Calculated properties

Formula  Symmetry  Case  Functional  Result
tetragonal ordered Hf<sub>0.5</sub>Ti<sub>0.5</sub>N  P4/mmm  under 4 GPa pressure  PET-OMat-S (machine-learned potential)  lowest optical phonon at the zone centre (negative if imaginary) 196.4 cm⁻¹
CuAu-type In<sub>0.5</sub>Ga<sub>0.5</sub>As  -  (001)-plane biaxial strain: +1.6%  GGA-PBEsol  lowest optical phonon at the zone centre (negative if imaginary) 58.94 cm⁻¹
rhombohedral Li<sub>2</sub>TaSbO<sub>6</sub>  R3  [0001]–[11-20] shear strain: +4.5%  GGA-PBEsol  lowest optical phonon at the zone centre (negative if imaginary) 159.6 cm⁻¹; mean electronic relative permittivity 4.647; long-wavelength refractive index (mean over directions) 2.156
rhombohedral ordered Sc<sub>0.5</sub>In<sub>0.5</sub>N  R-3m  +1.5% uniaxial deformation along [0001]  r²SCAN  lowest optical phonon at the zone centre (negative if imaginary) 130.5 cm⁻¹; mean electronic relative permittivity 8.181; long-wavelength refractive index (mean over directions) 2.860; birefringence (extraordinary less ordinary index) -0.035